Calculations on InGaSbAlAs4 in I-4 with PET-OMat-S+D3(BJ) (machine-learned potential) yield an elastic constant C11 of 55.23 GPa, an elastic constant C12 of 47.57 GPa, an elastic constant C13 of 47.01 GPa, an elastic constant C33 of 82.45 GPa, an elastic constant C44 of -44.30 GPa and a highest zone-centre vibration of the computed cell of 316.0 cm⁻¹.